Calculated properties

At the GFN1-xTB (tight binding) level, monoclinic Mo2Se7TeW2 (Pm) ((001)-plane biaxial strain: -2%) shows a strain energy Es of 8.250 meV per atom and an avg. in-plane stress (+ = tension) of -3.539 GPa.
At the GGA-PBE level, hexagonal CN4TaW4 (P-6m2) ((0001)-plane biaxial strain: +1%) shows a strain energy Es of 4.379 meV per atom and an avg. in-plane stress (+ = tension) of 6.604 GPa.
At the MACE-MPA-0 (machine-learned potential) level, Cs5Cl3Br2 (Cmmm) (+2% uniaxial strain along [010], other dimensions held) shows a strain energy Es of 1.056 meV per atom and a stress along the uniaxial loading direction (positive for tension) of 0.421 GPa.
According to GGA-PBE, an ultrathin sheet of NbReS2Te2 (+2.4% in-plane biaxial strain) has a strain energy Es of 13.93 meV per atom and a mean in-plane stress (σxx + σyy)/2 (negative in compression) of 2.670 N/m.
At the PET-OMat-S (machine-learned potential) level, monoclinic Al6TaTi (C2/m) ((001)-plane biaxial strain: -1%) shows a strain energy Es of 2.311 meV per atom and an avg. in-plane stress (+ = tension) of -2.396 GPa.
At the PET-OMat-S (machine-learned potential) level, trigonal C3Si2Ti (P3m1) ((0001)-plane biaxial strain: -4.5%) shows a strain energy Es of 68.48 meV per atom and an avg. in-plane stress (+ = tension) of -23.18 GPa.
According to SevenNet-l3i5 (machine-learned potential), Be5Fe2Al4 (C2/m) (-3.6% biaxial strain in the (001) plane) has a strain energy Es of 24.56 meV per atom and an avg. in-plane stress (+ = tension) of -10.46 GPa.
At the rigid-ion Morse (force field) level, rhombohedral CrFeO3 (R3c) ((0001)-plane biaxial strain: +2%) shows a strain energy Es of 9.439 meV per atom and an avg. in-plane stress (+ = tension) of 7.708 GPa.